DFT results

3R-MoSSe (R3m), sheet, 1 layer | LDA (remark: doubtful) | valence band maximum below the vacuum level 5.36 eV
Ti2N2ClBr (Pmm2), sheet, 1 layer | LDA (remark: doubtful) | valence band maximum below the vacuum level 6.17 eV
rhombohedral ordered In0.25Ga0.5Al0.25Sb (11-20) (R3m), 4.4 Å thick | r2SCAN | valence band maximum below the vacuum level 5.12 eV
GaNbS2Se2 (Pm), sheet, 1 layer | HSE03 (remark: doubtful) | valence band maximum below the vacuum level 5.75 eV
monoclinic HfO2 (P21/c), (001) surface, 7.9 Å film | HSE06@PBE | valence band maximum below the vacuum level 8.43 eV
tetragonal Ba3 P2 S1 Zn1 (110) (P4/mmm), 16.5 Å thick | HSE06@PBE | valence band maximum below the vacuum level 3.81 eV
monoclinic Ge2 Sb2 Se5 (010) (Cm), 8.4 Å thick | LDA | valence band maximum below the vacuum level 4.79 eV
rock-salt CsCl (001), 13.8 Å thick | PBE+D3(BJ) | valence band maximum below the vacuum level 5.66 eV; vs measured: CsCl (Pm-3m): ionisation energy = 7.71 eV (photoelectric threshold)
monoclinic Pt1 S2 Se2 Sn1 (C2/m), 2D sheet, 2-layer | LDA | valence band maximum below the vacuum level 5.92 eV
zinc-blende GaSb (110), 4.4 Å thick | PBE | valence band maximum below the vacuum level 4.82 eV; vs measured: ionisation energy = 4.76 eV (single crystal, (110) face, photoelectric threshold)
MgZnO2 (R3m), (11-20) surface, 6.5 Å film | PBEsol | valence band maximum below the vacuum level 5.62 eV
orthorhombic ordered Ga0.8Al0.2P (100) (Imm2), 7.8 Å thick | PBE | valence band maximum below the vacuum level 5.45 eV
ordered Sn0.5Ge0.5O, 2D sheet | LDA (remark: doubtful: it relaxed to a cell whose proportions differ from the given one's by over 8%) | valence band maximum below the vacuum level 5.70 eV
trigonal C1 Si3 (11-20) (P3m1), 6.8 Å thick | PBEsol | valence band maximum below the vacuum level 4.71 eV
Sb2Te3 (R-3m), sheet, 3 layers | PBEsol+D3(BJ) | valence band maximum below the vacuum level 4.64 eV
trigonal C1 Ge1 Si2 (11-20) (P3m1), 7.0 Å thick | PBEsol | valence band maximum below the vacuum level 4.92 eV
PbBr2 (R-3m), sheet, 3 layers | rev-vdW-DF2 | valence band maximum below the vacuum level 7.06 eV
hexagonal H1 Se1 Y1 (11-20) (P-6m2), 7.6 Å thick | PW91 | valence band maximum below the vacuum level 5.08 eV
ordered In0.5Ga0.5Se, 2D sheet | r2SCAN (remark: doubtful) | valence band maximum below the vacuum level 5.51 eV
chalcopyrite CuAlSe2 (I-42d), (110) surface, 5.9 Å film | PBE | valence band maximum below the vacuum level 5.23 eV
SiO2 (Cc), (010) surface, 8.8 Å film | RPBE | valence band maximum below the vacuum level 6.13 eV; vs measured: SiO2 (amorphous): ionisation energy = 9.4 eV
HfZrO4 (Pc), (010) surface, 15.7 Å film | PBEsol | valence band maximum below the vacuum level 7.31 eV
Ge4 H1, 2D sheet, Br substituted for the outermost H atoms | HSEsol | valence band maximum below the vacuum level 5.91 eV
wurtzite GaAs (10-10) (P6_3mc), 3.5 Å thick | PBEsol | valence band maximum below the vacuum level 5.32 eV; vs measured: GaAs (phase not stated): ionisation energy = 5.47 eV (photothreshold)